Relaxed structures from a DFT study of the aqueous cleavage of the Si-Cl bond of Si(SiH3)3-Cl (a cluster model of silicon after a halogen's etch) by OH⁻; 4 further explicit waters

They can include metastable forms and fragments. Learned potentials proposed many of the starting structures.

The reactants' complex (1 Cl, 18 H, 5 O and 4 Si atoms, charge -1, singlet), relaxed in B3LYP-D4 in a continuum of water:
28
pbc="F F F"
Si 1.223 1.562 -0.34
Si 0.629 0.333 -2.245
Si -1.589 0.562 -2.974
Si 1.449 -1.863 -2.335
Cl 1.755 1.322 -3.845
O 0.525 -1.866 1.803
O -0.722 -0.866 -0.413
O -2.367 0.547 1.254
O 1.064 1.803 3.616
O -0.722 -0.054 3.152
H 2.168 2.655 -0.697
H 0.024 2.172 0.285
H 1.891 0.684 0.655
H -1.658 1.44 -4.173
H -2.148 -0.766 -3.337
H -2.441 1.157 -1.912
H 1.935 -2.301 -1.001
H 2.578 -1.962 -3.297
H 0.379 -2.797 -2.775
H 0.057 -1.17 2.395
H -0.203 -1.296 0.314
H -1.389 -0.329 0.085
H 1.461 -1.617 1.809
H -3.211 0.1 1.413
H 1.829 1.541 3.084
H 0.373 1.079 3.446
H -1.777 0.311 2.06
H -1.115 -0.382 3.973

The products' complex (1 Cl, 18 H, 5 O and 4 Si atoms, charge -1, singlet), relaxed in B3LYP-D4 in a continuum of water:
28
pbc="F F F"
Si 2.34 -0.314 2.969
Si 1.296 -0.392 0.86
Si 0.232 -2.481 0.646
Si 2.907 -0.212 -0.84
Cl -2.593 0.753 1.69
O -0.479 2.063 -1.74
O -3.068 -1.077 -0.912
O 0.263 0.911 0.671
O -3.02 2.691 -0.769
O -1.029 -0.43 -2.73
H 1.34 -0.436 4.064
H 3.311 -1.435 3.094
H 3.075 0.967 3.153
H -0.914 -2.624 1.581
H -0.247 -2.723 -0.74
H 1.24 -3.526 0.978
H 3.616 1.094 -0.778
H 2.269 -0.337 -2.179
H 3.906 -1.303 -0.688
H -0.107 1.72 -0.897
H -2.332 -0.861 -1.528
H -2.897 -0.536 -0.114
H -0.649 0.855 1.068
H -1.379 2.369 -1.478
H -2.948 2.14 0.046
H -3.106 3.6 -0.444
H -0.238 -0.961 -2.551
H -0.791 0.485 -2.432

An intermediate (1 Cl, 18 H, 5 O and 4 Si atoms, charge -1, singlet), relaxed in B3LYP-D4 in a continuum of water:
28
pbc="F F F"
Si 1.563 1.994 -0.719
Si 0.423 0.246 -1.777
Si -1.521 0.802 -2.947
Si 1.712 -1.533 -2.574
Cl 1.521 1.423 -3.933
O 1.13 -1.327 1.558
O -0.35 -0.596 -0.347
O -1.786 0.758 1.222
O -1.572 -1.492 4.85
O -0.292 0.048 3.149
H 3.027 1.91 -0.96
H 1.077 3.318 -1.187
H 1.354 1.944 0.758
H -1.621 2.269 -3.155
H -1.563 0.123 -4.268
H -2.735 0.376 -2.19
H 1.283 -1.934 -3.938
H 1.566 -2.729 -1.692
H 3.154 -1.179 -2.605
H 1.042 -2.259 1.809
H 0.293 -0.987 0.376
H -1.026 -0.04 0.22
H 0.602 -0.78 2.274
H -1.216 0.519 2.063
H -1.088 -0.873 4.214
H -2.488 -1.179 4.852
H -2.67 0.395 1.38
H 0.182 0.783 3.564
